DFT results

EuPt4In [F-43m]
functional: r2SCAN
Vzz at the Pt nucleus: -27.0 ×10²¹ V/m²
EFG asymmetry parameter η at the Pt site: 0.00

SrNi3Au2 [P6/mmm]
functional: r2SCAN
magnitude of CQ(Ni): 12.9 MHz
Ni NQR frequency ν_NQR (highest line): 6.50 MHz
Vzz at the Au nucleus: -34.9 ×10²¹ V/m²
EFG asymmetry parameter η at the Au site: 0.00
magnitude of CQ(Au): 461 MHz
Au NQR frequency ν_NQR (highest line): 230 MHz

MgCdO2 [R3m], Ni on Mg's site
functional: r²SCAN with HSE06 band edges
remark: further charges may be stable
donor ionization energy (+/0): 0.78 eV

triclinic C7H9ClN4O4S [P-1]
functional: r²SCAN+rVV10 shifted to the HSE06 gap
constringence: 5.9